DFT results

hexagonal GaN, Ga vacancy defect next to Al substituting for Ga (Vac$_{\mathrm{Ga}}$–Al$_{\mathrm{Ga}}$), charge -2, C1 symmetry, local vibrational mode: the highest of 5 found about its light atoms, mainly a stretch of N-Al / r2SCAN meta-GGA / squared amplitude of the normalised mass-weighted eigenvector on one N atom at a distance of 1.80 Å from the defect Al: 0.75 / fraction of the mode's kinetic energy localized on the defect's Al atom: 0.18